Simulation summary

Crystal & Symmetry & Case & Method & Result & measured \\
\hline
tetragonal Na$_4$CO$_4$ & I$\bar{4}$2m, tetragonal & - & PBE & density 2.08 g/cm³; energy above competing phases 155 meV/atom; cohesive energy 4.15 eV/atom & - \\
rhombohedral In$_3$Mg$_2$Br$_{11}$ & R$\bar{3}$m, rhombohedral & - & r²SCAN & density 3.57 g/cm³; energy above competing phases 163 meV/atom; cohesive energy 2.67 eV/atom & - \\
rhombohedral AlIr$_3$Ca$_2$ & R$\bar{3}$m, rhombohedral & - & r²SCAN & density 10.64 g/cm³; energy above competing phases 2 meV/atom; cohesive energy 5.50 eV/atom; states at Fermi level 0.62 per eV per atom & - \\
orthorhombic Ge$_2$AsP$_3$ & Pnma, orthorhombic & - & r²SCAN & density 3.63 g/cm³; cohesive energy 3.47 eV/atom & - \\
trigonal AlBeNaF$_6$ & P$\bar{3}$1c, trigonal & - & r²SCAN & density 3.04 g/cm³; cohesive energy 5.02 eV/atom & - \\
monoclinic Cs$_3$As$_7$ & P2$_1$/m, monoclinic & non-spin-polarized & r2SCAN+rVV10 & density 4.11 g/cm³; cohesive energy 2.85 eV/atom & - \\
orthorhombic Ir$_6$Mn$_6$Ta & Cmmm, orthorhombic & - & r²SCAN & density 14.83 g/cm³; energy above competing phases 37 meV/atom; cohesive energy 5.87 eV/atom; states at Fermi level 0.38 per eV per atom & - \\
monoclinic ZrNa$_2$GeSe$_4$ & C2/c, monoclinic & - & r2SCAN+rVV10 & density 4.70 g/cm³; energy above competing phases 13 meV/atom; cohesive energy 4.10 eV/atom & - \\
tetragonal GeH$_4$ & P4$_2$/mcm, tetragonal & - & r2SCAN+rVV10 & density 3.41 g/cm³; energy above competing phases 336 meV/atom; cohesive energy 2.35 eV/atom; states at Fermi level 0.10 per eV per atom & - \\
triclinic V$_2$KSe$_4$ & P$\bar{1}$, triclinic & - & PBE & density 4.31 g/cm³; energy above competing phases -39 meV/atom; cohesive energy 4.05 eV/atom & - \\
hexagonal GaCuMn & P6$_3$/mmc, hexagonal & - & r²SCAN & density 7.57 g/cm³; energy above competing phases -2 meV/atom; cohesive energy 3.51 eV/atom; states at Fermi level 0.28 per eV per atom & - \\
CuS2 & Pnma & - & r²SCAN & density 3.74 g/cm³; energy above competing phases 84 meV/atom; cohesive energy 3.37 eV/atom; states at Fermi level 0.43 per eV per atom & CuS2 (pyrite type, Pa-3): density 4.24 g/cm³ \\